Compound; Symmetry; System; Method; Remark; Result
Al3Ru2; I4/mmm; Cu replacing Al, lowest of the nonequivalent sites, elemental-reference or zero-vacancy-energy bounds for the rich limits, equilibrium with other compounds disregarded; DFT (r2SCAN); not checked against measurements; "solution energy (Ru-rich, Cu from bulk Cu) 0.57 eV; solution energy (Al-rich, Cu from bulk Cu) 1.84 eV"
TiSi; Pnma; dissolved Cr, rich limits set by the pure elements or spontaneous vacancies, ignoring other compounds; RPBE on r²SCAN geometries; the same calculation in r2SCAN missed its lab check; "equilibrium activation energy of diffusion by Ti vacancies, from its most stable site (Ti-rich) 6.70 eV; equilibrium activation energy of diffusion by Ti vacancies, from its most stable site (Si-rich) 4.35 eV"
reaction Al(EtCp)(CH3)2* → Al(EtCp)(CH3)* + CH3* on Al-terminated Ni2Al3(10-11); -; -; harmonic transition-state theory on r²SCAN+rVV10//rev-vdW-DF2; "the same calculation in rev-vdW-DF2 missed its lab check on barriers; an adsorbate's ring lies on the surface, and has nearly left its metal; the saddle has no imaginary mode on a rigid slab; the saddle is mainly another motion than the bond's breaking; further bonds break past the saddle"; "log10 of the forward rate constant in s⁻¹ (200 °C) 9.6; log10 of the forward rate constant in s⁻¹ (300 °C) 10.0; log10 of the forward rate constant in s⁻¹ (400 °C) 10.3; log10 of the backward rate constant in s⁻¹ (300 °C, per site at unit coverages) 9.0"
Ru(PhEt)(chd) adsorbed on Ru(10-15) precovered with 11.8 H per nm²; -; 1.69 nm² cell, PhEt: ethylbenzene, chd: 1,3-cyclohexadiene; optB88-vdW//rev-vdW-DF2; "the same calculation in rev-vdW-DF2 missed its lab check on clean surfaces; an adsorbate's ring lies on the surface, and has nearly left its metal; a bond is so stretched that an adsorbate may be little more than its pieces; an adsorbed state may be short-lived"; change in adsorption energy from the clean surface (positive if weaker) 1.87 eV
O vacancy close to the Si(001)/HfSiO4 interface; -; 0.7 Å into the amorphous HfSiO4 from interface 2, the lower (001) face of Si against HfSiO4, at a site bonded to 2 Hf + 1 Si, Fermi level at the VBM of Si, against O2 molecules; HISS; "one site in one model; not converged with the cell's size; a lower structure may be missing; not checked against measurements"; formation energy (charge +2) 5.28 eV
single interstitial Sn atom in a-Ru72B28; -; largest-void insertion with ionic relaxation, mean of the per-site values; RPBE on r²SCAN geometries; "not checked against measurements; a learned potential made the glass"; solution energy (against bulk Sn) 0.88 eV
HCOOH(ads) → CHOH(ads) + O(ads) on MeCp-covered Rh(211) (1.7 MeCp/nm²); -; supercell area of 1.78 nm²; harmonic transition-state theory on optB88-vdW//rev-vdW-DF2; "the same calculation in rev-vdW-DF2 missed its lab check on clean surfaces' barriers; the layer has a lower arrangement that the search missed; any barrier to entering the layer is left out"; log10 of the reaction probability per collision from the gas (300 °C, if the layer doesn't block it) -2.5
HI* on PhEt-covered Mo(110) (1.7 PhEt nm⁻²); -; 1.75 nm² cell, PhEt: ethylbenzene; optB88-vdW//rev-vdW-DF2; "the same calculation in rev-vdW-DF2 missed its lab check on clean surfaces; the search may have missed a lower arrangement of the layer"; adsorption energy (negative if bound) -0.86 eV
second transition state in the aqueous cleavage of the Si-Si bond of Si(OH)3-SiH2PH2 (a cluster model of phosphorus-doped silicon) by OH⁻; -; "3 further explicit waters, etchant at 1 mol/L, associative path; at this point: Si-Si breaks"; B3LYP-D4/C-PCM; -; "Si-Si distance (bond to the leaving group) 2.931 Å; magnitude of the imaginary frequency 140 cm-1"
freestanding HfO2 membrane with (100) faces and 6 cation layers, derived from the antipolar orthorhombic Pbca polymorph; -; orientation given for a 10.0 × 5.2 × 5.0 Å bulk cell, each surface carrying 4 adsorbed H2O per 26 Å²; one-shot HSE06 on r²SCAN+rVV10 orbitals and geometries; "the same calculation in r2SCAN+rVV10 missed its lab check; the bare film is only metastable"; energy change from the bare film (per H2O taken up, negative if favorable) -1.061 eV
the aqueous cleavage of the Si-O bond of Si(OSiH3)2(OH)-OH (a cluster model of SiO2) by H2PO4⁻; -; 3 further explicit waters, etchant at 1 mol/L, an alternative to the lowest path found, associative path; ωB97M-V/C-PCM//B3LYP-D4; this method missed its lab check; Gibbs energy barrier at 25 °C (largest rise from the reactants or any minimum reached first) 53.4 kJ/mol
amorphous In-Ga-O with In:Ga = 1:2; -; "In atom (with a share of the trapped electrons; neighbours O at 2.10, 2.38 and 2.54 Å; nearest metal Ga at 3.04 Å; 2.52 Å from the defect) at an O vacancy holding one H (charge -1; as H on metal; the missing O was bonded to 1 In and 3 Ga; nearest metals Ga at 1.7 Å, Ga at 1.9 Å, Ga at 2.2 Å, In at 2.5 Å and Ga at 3.4 Å)"; HSE06 on r²SCAN geometries; "such values missed their lab check, which had only other elements; a learned potential made the glass; it may ionize in a larger cell; metals trap two of the electrons, and in HSE06 such forms are almost never as stable as charge +1"; "quadrupole coupling C_Q of ¹¹⁵In -415 MHz; field-gradient asymmetry η 0.32"
diffusion of the interstitial O along the coincidence interface of C54 TiSi2(001) with Ti-terminated TiN(111); -; lattice-matched with 7:19 surface cells at a relative rotation of 4.2°, TiN lattice strained -3.1% and -3.6%, lattice parameters ordered a < b < c; RPBE; "the same calculation in r2SCAN missed its lab check; an idealized interface; the host has moments that may be an artifact; not relaxed in its magnetic state; the interface was relaxed in a higher electronic state"; segregation energy from the same defect in bulk TiSi2 (negative if bound) -2.59 eV
amorphous In-Zn-O with In:Zn = 1:5; -; O atom (neighbours Zn at 1.88 Å (which has 4 O), Zn at 1.99 Å (5 O), Zn at 2.03 Å (5 O), Zn at 2.13 Å (5 O)), no defects, quench #4, broadening = 1 eV, energy calibrated to expt. ZnO peak; LAK with a full core hole on r²SCAN geometries; "such values missed their lab check; a learned potential made the glass"; "onset of the O K-edge absorption (where the cross-section reaches 0.25 Mb) 531.43 eV; centroid of the O K-edge absorption (over 528 to 548 eV) 538.58 eV; peak energy of the O K-edge absorption (1st of 3 peaks) 534.6 eV; peak energy of the O K-edge absorption (2nd of 3 peaks) 537.2 eV; peak energy of the O K-edge absorption (3rd of 3 peaks) 539.5 eV"
4H-silicon carbide; -; Al replacing Si neighboring the C self-interstitial, 4H polytype, charge +1, on the Si site with 4 C at 1.89 to 1.90 Å and the C site with 4 Si at 1.89 Å, atom: Si with 4 C at 1.84 to 1.88 Å, 2.6 Å from the defect; r²SCAN ΔSCF; "such values missed their lab check; the frozen core may make Si's shifts 10 to 20% too large"; "core-level Si 2p binding-energy shift (relative to the same site in the perfect crystal) 0.83 eV; core-level Si 2p binding-energy shift (relative to the mean over Si's sites in the perfect crystal) 0.85 eV; initial-state part of the Si 2p shift (relative to the same site in the perfect crystal) 0.86 eV; final-state (screening) part of the Si 2p shift (relative to the same site in the perfect crystal) -0.03 eV"
amorphous Ga-Zn-O with Ga:Zn = 1:2; -; "Zn atom (bonded to 4 O; 3.79 Å from the defect) at interstitial H (charge -1; as a hydroxyl; nearest metals Zn at 2.4 Å, Zn at 2.4 Å, Zn at 2.7 Å, Zn at 2.9 Å and Ga at 3.3 Å)"; HSE06 on r²SCAN geometries; "such values missed their lab check; a learned potential made the glass; metals trap two of the electrons, and in HSE06 such forms are almost never as stable as charge +1; includes a lasting rearrangement of the glass"; quadrupole coupling C_Q of ⁶⁷Zn 34.0 MHz
amorphous InGaZnO4 with 6.9 OH per nm²; -; "band of the symmetric Si-Cl stretch of Cl bonded to Si (the 2nd highest in wavenumber of 3 such; one mode per cell) at the reacting site before the step O-H* + O-Si(SiCl3)Cl2* → (O)2Si(SiCl3)Cl* + HCl (earlier: Si2Cl6 binds at O-H and loses Cl as HCl; SiCl3 = trichlorosilyl), 1.2 nm² cell"; rev-vdW-DF2; "not checked against measurements; one small patch, and a learned potential made the glass"; infrared intensity (per cell, field normal to the surface) 19 km/mol
BN; F-43m; Ni migration by the interstitial mechanism, path: the lowest for long-range travel, charge +2; hybrid DFT (HSE06); "a rival form or path lies close; not checked against measurements"; "migration volume (positive if pressure raises the barrier) 1.6 Å³; slope of the migration barrier with tensile biaxial strain in the (001) plane (minimum over orientations) -125 meV/%; slope of the migration barrier with tensile biaxial strain in the (001) plane (maximum over orientations) -33 meV/%; slope of the migration barrier with tensile strain under uniaxial stress along [110] (minimum over orientations) -164 meV/%; slope of the migration barrier with tensile strain under uniaxial stress along [110] (maximum over orientations) 137 meV/%"
bilayer of GaSe-type Ga2SSe (S-Ga-Ga-Se from the bottom) on ZrS2 in AbC BccB stacking; -; site letters run upward, cations lowercase and anions uppercase, layers constrained to equal in-plane lattice constants; optB86b-vdW; not checked against measurements; "valence band maximum relative to the vacuum above -5.973 eV; conduction band minimum relative to the vacuum above -5.159 eV"
amorphous Ga-Zn-O with Ga:Zn = 1:1; -; "O atom (bonded to 3 Ga; 2.56 Å from the defect) at interstitial H (charge -1; as a hydroxyl; nearest metals Zn at 2.5 Å, Ga at 2.6 Å, Ga at 2.6 Å, Zn at 2.7 Å and Zn at 2.9 Å)"; HSE06 on r²SCAN geometries; "such values missed their lab check; a learned potential made the glass; metals trap two of the electrons"; quadrupole coupling C_Q of ¹⁷O 6.38 MHz
protonolysis reaction RhHCl2(g) + H2(g) → RhH2Cl(g) + HCl(g); -; -; collision-limit rate theory on PBE0-D3(BJ)//ωB97X-D3(BJ); "the same calculation in ωB97M-V missed its lab check on rates; no saddle was found, and the real rate may be far lower; one step's saddle wasn't found in DFT; the pair may lose H2 instead; needs a change of spin, so may be far slower"; "log10 of an upper bound on the rate constant in cm³ molecule⁻¹ s⁻¹ (100 °C, singlet path, high-pressure limit) -12.0; log10 of an upper bound on the rate constant in cm³ molecule⁻¹ s⁻¹ (200 °C, singlet path, high-pressure limit) -11.3; log10 of an upper bound on the rate constant in cm³ molecule⁻¹ s⁻¹ (300 °C, singlet path, high-pressure limit) -10.8; log10 of an upper bound on the rate constant in cm³ molecule⁻¹ s⁻¹ (400 °C, singlet path, high-pressure limit) -10.5"
Zr(NMe2)4 adsorbed on bare β-Si3N4(0001); -; molecular adsorbate, areal density 0.67 nm⁻²; r²SCAN+rVV10; "partly dissociated, with a bond stretched by over 18%; the surface is metastable, as it has a lower form"; "shortest bond from adsorbate Zr to surface N 2.35 Å; shortest bond from adsorbate N to surface Si 1.79 Å; largest change in Zr-N bond length on adsorption 0.440 Å; largest change in C-N bond length on adsorption 0.047 Å; largest change in C-H bond length on adsorption -0.019 Å"
clean (111) surface of aluminum; -; "band of the Al-Si stretch of Si bonded to Al and three C (mixed with the motion of the slab's own bonds; 2 modes per cell) at the reacting site before the step SiMe3* → SiMe2* + Me* (earlier: SiMe3(NMe2) dissociates at its bond to NMe2), 1.1 nm² surface cell"; rev-vdW-DF2; not checked against measurements; infrared intensity (per cell, field normal to the surface) 1.1 km/mol
Pt(CH3)2(CO)2 + HI → PtH(CH3)2I(CO)2 (gas phase, oxidative addition); -; -; ωB97X-D3(BJ); -; "activation entropy at 298 K and 1 bar (from separated reactants, singlet path) -147.2 J/(mol K); zero-point contribution to the activation enthalpy (from separated reactants, singlet path) 3.1 kJ/mol"
clean (111) surface of iridium; -; "band of the in-plane vibration of H bonded to three Ir (the highest in wavenumber of 3 such; 2 modes per cell) at the reacting site after the step SiH3* → SiH2* + H* (earlier: SiH4 dissociates at its bond to H), 1.0 nm² surface cell"; r²SCAN+rVV10; "one H had left the Si atom beforehand, which the equation doesn't show; the product may have lower forms"; share of the named motion in the band 73 %
protonolysis reaction TaH3F2(g) + H2(g) → TaH4F(g) + HF(g); -; -; r²SCAN-D4//ωB97X-D3(BJ); the same calculation in ωB97M-V missed its lab check on transition metals' reaction enthalpies; reaction enthalpy at 298 K 236.5 kJ/mol
a Si vacancy with added 4 H near the interface of pseudomorphic Si0.75Ge0.25 on Si(001); -; 3.4 Å into the Si0.75Ge0.25 from interface 1; HISS; "one site in one model; a nearby site is lower; a lower state of another sort isn't counted; not checked against measurements"; "binding energy (positive if bound) relative to 4 free H atoms (charge 0 before and after) 12.65 eV; binding energy (positive if bound) relative to 4 free H atoms (Fermi level at mid-gap of Si0.75Ge0.25) 12.65 eV"
gas-phase reaction RuH2(PF3)4 → Ru(PF3)4 + H2; -; -; a collision-limit estimate on ωB97M-V//PBE0-D3(BJ) with Lindemann falloff; not checked against measurements; log10 of an upper bound on the rate constant in s⁻¹ (300 °C, in 100 Pa of N2) 1.7
Ti(OiPr)4 adsorbed on hydroxylated β-Ga2O3(010), with 5.8 terminal OH and 5.8 bridging OH per nm²; -; molecular adsorbate, areal density 0.49 nm⁻²; HSE06-D3//r²SCAN+rVV10; not checked against measurements; adsorption energy (negative if bound) -1.89 eV
(-111)-oriented monoclinic ZrO2 after surface hydroxylation (4.5 × 10¹⁴ OH/cm² in bridging sites); -; C atom (bonded to 3 H and C) of intact adsorbed BuNH2, at a coverage of 0.75/nm²; HSE06 ΔSCF on r²SCAN+rVV10 geometries; "its lab check passed, but had no case like this; a bond of the surface opens"; core-level C 1s binding energy (from the vacuum level of the adsorbate-free surface, calibrated to one measured line) 289.49 eV
gas-phase protolysis RuCp2 + CH3SH → Ru(CH3S)Cp + CpH; -; -; ωB97X-D3(BJ); -; "Ru-S distance (new bond in the first product) 2.22 Å; Ru-S Mayer bond order (new bond in the first product) 1.00; Hirshfeld charge on the Ru in the first product 0.24 e; H-C distance (new bond in the second product) 1.11 Å; H-C Mayer bond order (new bond in the second product) 0.92"
shorted MFM stack of RuAl(110)/o-Hf0.5Zr0.5O2(001) (Pca21)/RuAl(110); -; 8 cation planes thick, ordered alloy, CsCl-type RuAl strained to fit the film, abrupt single-domain model, polarization counted from cubic fluorite, with 1 O added for each outermost cation at its top interface, polarized toward the top interface; PBEsol with a finer k-mesh on r²SCAN+rVV10 geometries; the same calculation in HSE06 missed its lab check; "electron barrier (interface that the polarization points away from) 1.38 eV; electron barrier (interface that the polarization points toward) 1.32 eV; hole barrier (interface that the polarization points away from) 2.66 eV; hole barrier (interface that the polarization points toward) 2.72 eV"